initially bare Al(110), after adsorbing 26.7 F per nm² (0.90 nm² cell) was studied in r2SCAN+rVV10 (remark: a rebuilt layer, which a real surface needn't reach; from a provisional projection), where its initial (pre-modification) average ICOHP of the surviving Al–Al back bonds of a lifted surface Al that gains 6 F from the added atoms equals -2.69 eV and its post-modification mean ICOHP of intact back-bonds to Al, for lifted surface Al bonded to 6 added F equals -0.73 eV.